{"compound": "Ru(acac)2(CO)2 adsorbed on Ru(0001) precovered with 5.7 NH per nm²", "system": "1.59 nm² cell, acac: acetylacetonate", "method": "optB88-vdW//rev-vdW-DF2", "remark": "the same calculation in rev-vdW-DF2 missed its lab check on clean surfaces", "adsorption energy E_ads (negative = bound) [eV]": -2.17, "adsorption energy penalty vs. the clean surface (positive = weaker binding) [eV]": 0.59}
{"compound": "dissociative electron attachment to gas-phase ZrCl3(OAc) yielding ZrCl2(OAc)⁻ + Cl", "method": "PBE0-D3(BJ)//ωB97X-D3(BJ)", "remark": "not checked against measurements; a ground state's spin is unsure", "thermodynamic threshold energy at 0 K [eV]": 3.82}
{"compound": "SiTi", "space_group": "Pnma, no. 62", "system": "free-standing (010) slab, 0.73 nm thick,, 4 ML thick", "method": "r²SCAN", "remark": "not checked against measurements", "excess energy with respect to bulk at 0 K [eV/atom]": 0.508, "excess energy per unit nominal surface area at 0 K [J m-2]": 2.01}
{"compound": "hexagonal La2O3", "space_group": "P-3m1, no. 164", "system": "interstitial hydrogen next to nitrogen incorporated on the oxygen sublattice, charge 0, at a 6-fold site of O, C3v symmetry", "method": "HSE06 at r2SCAN's lattice", "H···O distance from the defect H atom to the nearest acceptor it points toward [Å]": 2.559, "d(N–H) at the defect [Å]": 1.020}
{"compound": "bare Ir(111) surface", "system": "surface Ir atom (bonded to H and 9 Ir; level with the adsorbate-free surface's top heavy atom; one of 6 alike) beside reacted RuCp2 (split into C10H8Ru (on Ir) and 2 × H (on Ir)), θ = 0.98 nm⁻²", "method": "PBEsol ΔSCF on r2SCAN+rVV10 geometries", "remark": "its lab check passed, but had no case like this; other products may be lower", "binding energy Eb of the iridium 4f7/2 level with respect to the Fermi energy after calibration to one experimental line [eV]": 60.35, "Ir 4f7/2 chemical shift referenced to the substrate's own Ir 4f7/2 line [eV]": -0.46}
{"compound": "amorphous In-Ga-Zn-O (In:Ga:Zn = 4:2:3)", "system": "O atom (bonded to 1 Ga and 3 Zn at 1.86 to 2.22 Å), pristine, quenched model 2", "method": "r²SCAN", "remark": "such values missed their lab check; a learned potential made the glass", "¹⁷O quadrupole coupling C_Q (eQV_zz/h) [MHz]": 3.32, "asymmetry parameter η of the electric field gradient tensor": 0.64}
{"compound": "gas-phase reaction [Cu(OEt)]2 → 2 Cu(OEt)", "method": "a collision-limit estimate on ωB97M-V//PBE0-D3(BJ)", "remark": "not checked against measurements; unsure, as CCSD(T) disagrees", "log10 of an upper bound on the high-pressure rate constant in s⁻¹ at 200 °C": -4.4, "log10 of an upper bound on the high-pressure rate constant in s⁻¹ at 300 °C": -0.2, "log10 of an upper bound on the high-pressure rate constant in s⁻¹ at 400 °C": 2.7}
{"compound": "InLuRh", "space_group": "Pnma, no. 62", "system": "after r2SCAN structural relaxation, unit cell with b < a < c", "method": "r2SCAN + Boltzmann transport with a constant mean free path", "remark": "not checked against measurements", "orbital MR (B ⊥ I, Bλ = 100 T nm, three-axis average) [%]": 1.9, "orbital MR (B ⊥ I, Bλ = 1000 T nm, three-axis average) [%]": 47, "orbital LMR at B × MFP = 100 T nm (mean of three axes) [%]": 1.1, "orbital LMR at B × MFP = 1000 T nm (mean of three axes) [%]": 23}
{"compound": "clean alpha-Al2O3 (0001)", "system": "ordered monolayer of the alcohol C4H10O (R-OH → RO* + H*, R = butyl, H* on a surface anion), molecular coverage 3.41 nm⁻², 2 per periodic cell", "method": "rev-vdW-DF2", "remark": "this kind of calculation missed its lab check; protons moved, so the layer isn't quite the equation's product; a surface atom has sunk, which raises the work function, and another form may be as low", "monolayer thickness (top atom of the uncoated surface to top atom of the molecules, excluding H) [Å]": 4.2}
{"compound": "rocksalt MgO", "system": "fluorine incorporated on the oxygen sublattice, charge state +1, free-carrier scattering neglected", "method": "r2SCAN + T-matrix and Boltzmann transport", "remark": "this method missed its lab check on dopants that give free carriers; the defect's scattering is probably a little low", "lattice heat conductivity for 1 × 10¹⁷ defects per cubic centimetre at 300 K [W/mK]": 53.8, "κL at 300 K with 1 × 10¹⁸ defects/cm³ [W/mK]": 53.7, "lattice thermal conductivity at 300 K for a defect concentration of 1 × 10¹⁹ cm⁻³ [W/mK]": 53.2, "κph (T = 300 K, N_def = 1 × 10²⁰ cm⁻³) [W/mK]": 49.2, "phonon heat conductivity for 1 × 10²¹ defects per cubic centimeter at 300 K [W/mK]": 34.9}
{"compound": "atomic silicon adsorbed on RhAl(110) exposing both Al and Rh atoms", "method": "RPBE//rev-vdW-DF2", "remark": "the same calculation in rev-vdW-DF2 missed its lab check", "E_f (vs. SiH4(g), H2(g)) [eV]": -0.15}
{"compound": "baddeleyite-type HfO2", "system": "interstitial ruthenium, global-minimum configuration found for each charge state", "method": "HSE", "remark": "not checked against measurements", "formation energy change ΔE_form of the defect in charge state 0 for a -1.5% hydrostatic change in cell volume [meV]": 206, "formation energy change ΔE_form of the defect in charge state 0 for a +1.5% hydrostatic change in cell volume [meV]": -189, "strain-induced shift in formation energy under -2% in-plane biaxial strain on (001), charge state q = 0 [meV]": 550, "strain-induced shift in formation energy under +2% in-plane biaxial strain on (001), charge state q = 0 [meV]": -451, "ΔE^f (q = 0, σ ∥ [100], ε = -1%) [meV]": 181, "ΔE^f (q = 0, σ ∥ [100], ε = +1%) [meV]": -180}
{"compound": "SiFClBr → SiFBr + Cl (gas phase)", "method": "ωB97M-V//ωB97X-D3(BJ)", "remark": "not checked against measurements", "BDE at 0 K [eV]": 2.64}
{"compound": "V_O + N near the interface of a-Al2O3 on a-In3GaZn2O8", "system": "z = 0.6 Å into amorphous In3GaZn2O8, with z = 0 at interface 2", "method": "HSE", "remark": "one site in one model; a lower structure may be missing; includes a wider rearrangement of the stack; not checked against measurements", "reaction energy of passivation with N2 as the atomic reservoir, EF at midgap of amorphous In3GaZn2O8 (negative if exothermic) [eV]": 1.65, "DFT reaction energy of NH3 passivation with 3/2 H2 by-product, EF at mid-gap in amorphous In3GaZn2O8 (negative values exothermic) [eV]": 2.77}
{"compound": "Cp(ads) → cyclo[CCHCHCHCH](ads) + H(ads) on CoAl(110) (Al/Co termination)", "method": "harmonic transition-state theory on r2SCAN+rVV10//rev-vdW-DF2", "remark": "the same calculation in rev-vdW-DF2 missed its lab check on barriers; the slab's lower magnetic state isn't used", "log₁₀ of the forward rate constant kf (s⁻¹) at 200 °C": 5.7, "log₁₀ of the forward rate constant kf (s⁻¹) at 300 °C": 7.1, "log₁₀ of the forward rate constant kf (s⁻¹) at 400 °C": 8.1, "log10 of the backward rate constant in site⁻¹ s⁻¹ at 300 °C and unit coverages": 8.1}
{"compound": "α-As2Se3", "system": "interstitial hydrogen", "method": "r2SCAN+rVV10 with HSE06 band edges", "remark": "a lower state may be missing", "zero-phonon line for electron capture in charge state 0 [eV]": 1.19, "relaxation energy E_rel (electron capture, initial charge 0) [eV]": 0.38, "avg. phonon energy (e⁻ capture at q = 0) [meV]": 61, "classical ΔEb for nonradiative electron capture at charge 0 [eV]": 0.43, "full width at half maximum of the emission band at 300 K for electron capture at charge 0 [eV]": 0.39}
{"compound": "splitting of adsorbed cyclo[CH(SiH3)CHCHCHCH] into surface-bound Cp and SiH3 fragments on the RhSi(011) slab terminated by silicon (MnP-type phase, cell edges b < a < c)", "method": "harmonic transition-state theory on RPBE//rev-vdW-DF2", "remark": "it probably has a faster way to split; only an estimate, as no saddle converged", "log10 of the backward rate constant in site⁻¹ s⁻¹ at 300 °C and unit coverages": 3.0, "log10 of the probability of reaction per surface impingement from the gas at 300 °C": -7.9}
{"compound": "gas-phase reaction Al(iPr-amd)Cl2 → Al(CH3)Cl2 + CH3CH(CH3)NCNCH(CH3)CH3", "system": "iPr-amd: N,N'-diisopropylacetamidinate", "method": "ωB97M-V//PBE0-D3(BJ)", "remark": "this method missed its lab check on main-group barriers; the saddle lies below the separated products; a bond opens before this saddle, over an unknown barrier", "activation enthalpy ΔH‡ at 298 K, one step [kJ/mol]": 255.9}
{"compound": "the reaction SiF4* → SiF3* + F* on Si/Ti-terminated Ti5Si3(0001)", "method": "optB88-vdW//rev-vdW-DF2", "remark": "the same calculation in rev-vdW-DF2 missed its lab check; the program warned about an electronic state; the barrier may be too low, as DFT didn't follow the whole path", "activation barrier relative to the adsorbed reactant [eV]": 0.10, "TS energy vs. gas-phase reactant [eV]": -1.39}
{"compound": "antipolar orthorhombic (Pbca) HfO2 with Ce on 6.25% of the cation sites, with the dopants filling adjacent cation planes in turn, normal to the polar phase's c axis", "system": "fully relaxed Hf30Ce2O64 supercell", "method": "GGA-PBEsol", "remark": "not checked against measurements", "relative energy with respect to the ferroelectric Pca2_1 phase [meV per formula unit]": -13.6}
{"compound": "aqueous conversion of [GaF5]²⁻ (trigonal bipyramidal, singlet) to [GaF5(H2O)]²⁻ (octahedral, singlet)", "system": "reaction balanced with liquid water", "method": "LC-ωPBE-D3(BJ)/SMD//B3LYP-D4 with no outer waters", "remark": "not checked against measurements", "ΔG° at 25 °C [kJ/mol]": 17.6}
{"compound": "AlCl2F adsorbed on Al/Ni-terminated NiAl(110)", "method": "optB88-vdW//rev-vdW-DF2", "remark": "the same calculation in rev-vdW-DF2 missed its lab check", "adsorption energy E_ads (negative = bound) [eV]": -1.83, "formation energy relative to Al(s), HCl(g), HF(g) and H2(g) [eV]": -5.38}
{"compound": "the aqueous reaction H2O2 + Ge(SiH3)3(SiH2OH) → H2O + Ge(SiH3)3(OSiH2OH)", "system": "undissociated molecules at 1 mol/L in pure water, no explicit solvent", "method": "r2SCAN-D4/SMD//B3LYP-D4", "remark": "checked against only a few measurements", "ΔG of reaction (25 °C) [kJ/mol]": -422.9}
{"compound": "OH-terminated amorphous Ta2O5 (4.7 OH nm⁻²)", "system": "reaction O-H* + Ru(tmm)(CO)3 → O-Ru(CO)3(tmm·H)* (Ru(tmm)(CO)3 = tricarbonyl(trimethylenemethane)ruthenium) at a full inhibitor layer of trimethoxy(propyl)silane (bound by Si(nPr)(OMe)3 + H* → SiC5H13O2* + CH4O; 1.6 per nm²), less one molecule per cell,, 1.27 nm² of surface per supercell", "method": "optB88-vdW//r2SCAN+rVV10", "remark": "not checked against measurements; one patch of a glass that a learned potential made; the slab has a lower form", "ΔE‡ relative to the separated reactants [eV]": 0.22, "reaction barrier from the adsorbed state [eV]": 1.04, "change in transition-state energy due to the inhibitor (inhibited − uninhibited, most favorable site on each) [eV]": 0.16, "reaction energy with the products still adsorbed, referenced to the separated reactants [eV]": -1.13}
{"compound": "reaction Ni(CH2CHCH2)Cp(g) + 2 SiH3Cl(g) → NiSi2(s) + 4 C2H2(g) + 3 H2(g) + 2 HCl(g)", "method": "CCSD(T) with measured sublimation enthalpies and rev-vdW-DF2's formation energy of the solid", "enthalpy of reaction at 298 K [eV]": 7.33}
{"compound": "the gas-phase dissociative ionization e⁻ + SiF2Cl2 → SiF2Cl⁺ + Cl + 2 e⁻", "method": "ωB97M-V//ωB97X-D3(BJ)", "remark": "not checked against measurements", "thermodynamic threshold energy at 0 K [eV]": 13.44}
{"compound": "transition state in the aqueous cleavage of the Ge-H bond of GeH(GeH3)2-H (a cluster model of germanium) by HF with acetic acid", "system": "3 further explicit waters, etchant at 1 mol/L, its parts already together, direct path with no adduct; at this point: Ge-F forms, Ge-H breaks and 5 H transfers", "method": "ωB97M-V/SMD//B3LYP-D4", "bond order (Wiberg) of the Ge–H linkage to the departing fragment": 0.44, "intrinsic atomic orbital (IAO) charge on the Ge center [e]": 0.41, "IAO charge q(H) of the leaving atom [e]": -0.24, "Wiberg bond order of the Ge–F bond being formed": 0.29}
{"compound": "otherwise clean Ge(001)-2x1, the first atom's dimer partner being one As atom", "system": "reaction Cl* + H* → HCl(g) (recombinative desorption) at neighbouring atoms of two dimers in one row (Ge-Cl and Ge-H), slab model with a 2.56 nm² lateral cell", "method": "HSE06-D3(BJ)//r2SCAN+rVV10", "remark": "r2SCAN+rVV10 missed its lab check on barriers; no saddle was found", "Ea [eV]": 2.01}
{"compound": "H_i point defect near the interface of a-Al2O3 on a-InGaZn4O7", "system": "distance to interface 2 = 1.5 Å, in a-Al2O3, CN(O) = 1 at q = +1, CN(Al) = 2 at q = -1", "method": "HSE", "remark": "one site in one model; one charge is only metastable; its depth differs with its charge; this method missed its lab check; includes rebonding", "mass-weighted distortion ΔQ (+1/-1) [amu^½ Å]": 6.8}
{"compound": "the gas-phase dissociation PCl2(OiPr)⁺ → PCl(OiPr) + Cl⁺", "method": "ωB97M-V//ωB97X-D3(BJ)", "remark": "not checked against measurements", "D(0 K) [eV]": 7.51}
{"compound": "Mo((CH3)3CNH)(NH2) adsorbed on Mo/N-terminated β-Mo2N(001)", "method": "rev-vdW-DF2", "remark": "the program warned about an electronic state", "net Bader charge of the adsorbate [e]": -0.41, "adsorbate-induced work function change, one adsorbate per 1.08 nm² [eV]": -0.90, "upper end of the adsorbate's harmonic vibrational spectrum [cm⁻¹]": 3411}
{"compound": "anatase TiO2", "system": "(001) film at -1% biaxial strain, space group I41/amd, the ideal anatase cell's axes a ≤ b", "method": "GGA-PBEsol", "remark": "not checked against measurements", "lattice parameter along the a axis [Å]": 3.732, "b lattice parameter [Å]": 3.732, "cell length c [Å]": 9.706, "cell volume divided by the number of formula units [Å3]": 33.80}